r2SCAN+rVV10 gives the etch step (*C)2(*CH)CH + H(g) → (*C)(*CH)CH2 + *C• (H• breaking the C-C back bond) on diamond(100)-(2×1) surface whose dimer atoms each carry one H (1.01 nm² slab cell) (remark: this method missed its lab check on barriers; semilocal DFT tends to lower or remove radicals' barriers) an Ea from the adsorbed state of 1.57 eV, an energy of the TS referenced to the separated reactants of 1.48 eV, a reverse barrier of 0.97 eV and an overall activation energy, taken as the largest climb from any state to a later one of 1.57 eV.

ωB97M-V//r2SCAN+rVV10 predicts that the ligand transfer F* + HI → I* + HF, which hands I to a top In atom (originally bonded to 3 O and 3 F) on fluorinated bixbyite In2O3(111), with 3.4 F per nm² (1.78 nm² cell) (remark: r2SCAN+rVV10 missed its lab check on barriers; the reagent may bind far more strongly at the surface's O) has an Ea from the adsorbed state of 0.70 eV and an overall barrier including desorption (largest rise from any state to a later one) of 1.02 eV.

rev-vdW-DF2//r2SCAN+rVV10 predicts that the reaction O-AlMe2* + H2O2 → O-AlMe(OOH)* + CH4 (co-reactant's ligand exchange; following O-H* + AlMe3 → O-AlMe2* + CH4; the grafted Al is bonded to one O and one OH of the surface) on α-cristobalite SiO2(101) with a single-silanol density of 4.9 nm⁻² (A_cell = 1.63 nm²) (remark: r2SCAN+rVV10 missed its lab check on barriers) has an activation energy Ea measured from the adsorbed state of 0.71 eV, an E(TS) − E(separated reactants) of -0.10 eV and a reverse barrier from the adsorbed products of 1.04 eV.

rev-vdW-DF2//r2SCAN+rVV10 predicts that the reaction SiH3* → SiH2* + H* (further dissociation; following SiH3(NiPr2) → SiH3* + NiPr2*; the grafted Si is bonded to one O of the surface) on bare wz-ZnO(10-10) surface (in-plane supercell area 1.34 nm²) (remark: not checked against measurements) has an Ea of 0.38 eV and a reverse barrier of 0.63 eV.

r2SCAN+rVV10 predicts that the reaction C2H5* + H* → C2H6(g) (recombinative desorption) at two bonded surface atoms (In-C2H5 and N-H) on otherwise bare InN(10-10) (in-plane supercell area 1.61 nm²) (remark: this method missed its lab check on barriers) has an Ea of 2.38 eV and a reverse barrier from the adsorbed products of 1.09 eV.

r2SCAN+rVV10 predicts that the etch step (*Ge)2GeF2 + H(g) → (*Ge)GeHF2 + *Ge• (H• breaking the Ge-Ge back bond; once the site has reacted with 1 F2) on Ge(111) with a single fluorine atom chemisorbed on each first-layer germanium atom (A_cell = 1.25 nm²) (remark: this method missed its lab check on barriers; an adsorbed atom starts beneath the surface; for an etchant aimed at that atom, though a free one may go elsewhere; no saddle was found; semilocal DFT tends to lower or remove radicals' barriers) has an E_act (measured from the beginning of the reaction pathway) of 0.00 eV.

RPBE//r2SCAN+rVV10 gives the ligand transfer F* + AlCl2(CH3) → Cl* + AlFCl(CH3), which hands Cl to a top Li atom (originally bonded to 5 F) on LiF surface with (100) orientation (1.18 nm² slab cell) (remark: r2SCAN+rVV10 missed its lab check on barriers; a higher saddle may lie on the way; a lower path may exist) an Ea from the adsorbed state of 1.05 eV, an energy of the TS referenced to the separated reactants of 0.32 eV, a reverse barrier from the adsorbed products of 0.77 eV and an overall barrier including desorption (largest rise from any state to a later one) of 1.05 eV.

rev-vdW-DF2//r2SCAN+rVV10 gives the reaction Si3H8(g) → Si2H5* + SiH3* (dissociative adsorption; Si2H5 goes to the Si adatom and SiH3 to the Si rest atom) at an adatom and the nearest rest atom (bare Si and bare Si) on clean Si(111)-2×2 with adatoms (1.54 nm² cell) (remark: r2SCAN+rVV10 missed its lab check on barriers) an activation energy Ea measured from the adsorbed state of 0.48 eV, an E(TS) − E(separated reactants) of -0.08 eV, a reverse barrier of 1.96 eV and an effective barrier (largest climb from any state to a later one along the reaction path) of 0.48 eV.

RPBE//r2SCAN+rVV10 predicts that the reaction GaCl3(g) → GaCl2* + Cl* (dissociative adsorption; GaCl2 goes to the P atom and Cl to the In atom) at two bonded surface atoms (bare In and bare P) on bare A face of InP(111) reconstructed with 2×2 periodicity (in-plane supercell area 1.80 nm²) (remark: r2SCAN+rVV10 missed its lab check on barriers) has an Ea from the adsorbed state of 0.20 eV and an apparent barrier referenced to separated reactants of -0.80 eV.

HSE06-D3(BJ)//r2SCAN+rVV10 gives the etch step (*N)3Si(NH2) + HF(g) + HF(g) → (*N)3SiF + HF(g) + NH3(g) (HF replacing NH2, with a second HF as the proton's relay) on amorphous Si3N4 with NH2 and NH surface densities of 4.3 and 4.3 nm⁻² (initial d(Si-N) = 1.72, 1.75, 1.77, 1.77 Å at the reacting Si, 1.72 Å bond broken, cell area 1.16 nm²) (remark: r2SCAN+rVV10 missed its lab check on barriers; a higher saddle may lie on the way; a proton is already shared or passed in the adsorbed state; its edge-sharing tetrahedra may be unusually reactive; one patch of a glass that a learned potential made; one site of one small amorphous model; the saddle covers only a later part of the step; the surface is metastable, as it has a lower form) an Ea (from the adsorbed state) of 1.22 eV.

ωB97M-V//r2SCAN+rVV10 gives the ligand transfer F* + TiCl4 → Cl* + TiFCl3, which hands Cl to a top Ga atom (originally bonded to 5 F) on GaF3 (amorphous) (1.39 nm² slab cell) (remark: r2SCAN+rVV10 missed its lab check on barriers; a higher saddle may lie on the way; a ligand has nearly transferred in the adsorbed state; a lower path may exist; one site of one small amorphous model; the barrier may be largely the molecule's release from another site; the saddle may be that of another motion) an Ea from the adsorbed state of 0.26 eV.

r2SCAN+rVV10 predicts that the reaction GeH4(g) → GeH3* + H* (dissociative adsorption; GeH3 goes to the Al atom and H to the As atom) at two bonded surface atoms (bare Al and bare As) on clean AlAs(110) slab (A_cell = 1.36 nm²) (remark: this method missed its lab check on barriers) has an activation energy Ea measured from the adsorbed state of 1.07 eV, an E(TS) − E(separated reactants) of 0.61 eV and a reverse barrier of 0.63 eV.